Computed values

At the BEEF-vdW level, hexagonal Cu1 Ge2 La2 Ni1 (P-6m2) (remark: doubtful: it includes the strain energy of another functional's geometry) shows a formation energy of -0.7 eV/atom.
At the r2SCAN meta-GGA level, monoclinic C4 Hf1 Si4 Sn1 (Cm) (remark: doubtful: it includes the strain energy of another functional's geometry) shows a formation energy of 0.1 eV/atom.
According to DFT (PBEsol), Ni4CoAl5 (P4/mmm) has a formation energy of -0.7 eV/atom.
According to r²SCAN-L, triclinic C16H11ITe (P1) (remark: doubtful: it includes the strain energy of another functional's geometry) has a formation energy of 0.0 eV/atom.
According to SevenNet-l3i5 (machine-learned potential), trigonal Mo1 Se3 Te1 W1 (P-3m1) (remark: doubtful: it includes the strain energy of another functional's geometry) has a formation energy of -0.5 eV/atom.
According to SCAN+rVV10, orthorhombic Au1 In3 Sr4 (Pmm2) (remark: doubtful: it includes the strain energy of another functional's geometry) has a formation energy of -0.7 eV/atom.
According to PET-MAD-S 1.6 (machine-learned potential), monoclinic S4 Se1 Sr3 Te1 Zn3 (C2) has a formation energy of -1.5 eV/atom.
According to r²SCAN+rVV10, monoclinic Au1 Cu1 Ni2 Te8 (C2/m) has a formation energy of -0.1 eV/atom.